Simulation summary

[r2SCAN] CoLiK₂H₆ (P-3m1): E_form = -0.4 eV atom⁻¹
[r2SCAN] Nb₄AgLaO₁₂ (P2/c): density = 5.54 g cm⁻³, decomposition energy (negative if stable) = 7 meV/atom, cohesive energy = 6.54 eV atom⁻¹
[r2SCAN+rVV10] MgBi₂Te₃I₂ (P-3m1): net magnetic moment μ = 0.0 μ_B/atom
[r2SCAN+rVV10] Al₂BaTeBr₆ (P1): mean atomic volume = 35 Å³ per atom
[PBEsol] Cu₂Li₃P₂ (R-3m): computed band gap = 0.0 eV
[r2SCAN] IrPS (Pmn2₁), temperature: 300: relative weight of four-phonon processes in the scattering of heat-conducting phonons at room temperature (r2SCAN Boltzmann transport) = 2 %, r2SCAN BTE mean free path Λ50 at 50% thermal conductivity accumulation at room temperature = 212.2 nm
[HSE06 with spin-orbit coupling] Cd₃PI₂Br (Pm): HSE06 valence-band-edge Rashba constant = 0.11 eV Å, overall weight of one spin axis in the CB-edge spin texture with the HSE06 hybrid functional = 71 %, HSE06 lowest direct band gap minus fundamental band gap, both including spin–orbit coupling = 0.00 eV, overall single-axis fraction of the VBM spin texture (HSE06) = 75 %, valley splitting energy at the top of the valence band with the HSE06 hybrid functional = 0.000 meV
[PBEsol, Reuss's bound at 300 K] TaZr₂CN₂ (I4/mmm): PBEsol-calculated K_Reuss at room temperature = 275 GPa
[a learned potential, harmonic, on a structure that the potential relaxed and DFT didn't] Na2Mg5Cu4 (I4/mmm), element: Na: lowest Γ-point optical phonon frequency from a machine-learned potential (negative if imaginary) = 44 cm⁻¹, highest zone-centre mode wavenumber from an ML force field neglecting LO/TO splitting = 277 cm⁻¹, lowest vibrational wavenumber among modes that double the unit cell (machine-learned force field, negative when imaginary) = 12 cm⁻¹, largest imaginary phonon frequency from a machine-learning potential (given as negative, 0 if none) = 0 cm⁻¹, highest phonon frequency from a machine-learned interatomic potential = 283 cm⁻¹, average phonon frequency from a machine-learning interatomic potential = 156 cm⁻¹
[HSE06] PdGeS (Pca2₁): computed Eg^dir = 0.98 eV
[an independent-particle absorption spectrum (r2SCAN+rVV10, shifted to G0W0's gap)] InNaTe₂ (I4/mcm): computed energy of the absorption threshold above the fundamental gap = 1.00 eV
[r2SCAN] IrRh₃Sr₂ (R-3m): E_form = -0.3 eV atom⁻¹
[r2SCAN] TaO(PO₄) (tantalum oxyphosphate) (P2₁/c): density = 5.45 g cm⁻³, cohesive energy = 6.44 eV atom⁻¹
[r2SCAN] LiSnF3 (P4mm): E_form = -2.7 eV atom⁻¹
[r2SCAN+rVV10] ferrielectric CIPS: E_form = -0.5 eV atom⁻¹
[r2SCAN+rVV10] CdNO₃Br (Pc): computed Eg^dir = 3.59 eV
[r2SCAN with independent particles and HSE06's gap, at 589 nm] Hg₆Sb₂OF₁₂ (P1): birefringence at 589 nm (if below the direct band gap) = 0.307, refractive index n at 589 nm (below the direct band gap) = 1.94
[r2SCAN+rVV10] YKTe₂ (R-3m): mean atomic volume = 35 Å³ per atom
[r2SCAN+rVV10] Pt₃CoK₂Te₆ (P-3m1): solar absorptance αs (flat surface) = 65 %
[r2SCAN+rVV10] Co₃Ta₂Si (P6₃/mmc): density = 12.65 g cm⁻³, decomposition energy (negative if stable) = 7 meV/atom, cohesive energy = 6.49 eV atom⁻¹, total density of states (TDOS) at EF = 0.92 per eV per atom
[r2SCAN] half-Heusler FeTaSb, temperature: 300: lattice thermal conductivity along the most conductive direction at room temperature (BTE, r2SCAN) = 30.74 W/m-K, lattice thermal conductivity along the least conductive direction at room temperature (BTE, r2SCAN) = 30.74 W/m-K, κph anisotropy ratio (max/min, 300 K, r2SCAN-BTE) = 1.00, κL (avg., isotopically pure, 300 K, r2SCAN-BTE) = 31.01 W/m-K, mean relative spectral width of the phonon modes at room temperature from Boltzmann transport theory at the r²SCAN level = 0.4 %, relative coherence contribution to the lattice thermal conductivity at room temperature (BTE, r2SCAN) = 0.0 %
[r2SCAN] ZrCs₂SCl₄ (P4/mmm) (remark: without LO-TO splitting): ω_max(Γ) = 281 cm⁻¹
[r2SCAN+rVV10] C2ON2 (Cm): computed Eg^dir = 3.14 eV
[r2SCAN] PdLi₂H₂ (I4/mmm): plasma energy ħω_p (r2SCAN) = 3.25 eV, line resistivity at 8 nm linewidth and 300 K (square cross-section, r2SCAN) = 26.5 μΩ-cm, phonon contribution to the resistivity at 77 K (Ziman formula, r2SCAN meta-GGA) = 0.79 μΩ-cm, phonon-limited temperature coefficient of resistivity α (r2SCAN, 300 K) = 0.56 % per K, Drude relaxation time at room temperature (r2SCAN) = 42.7 fs, maximum-to-minimum directional resistivity ratio = 18.30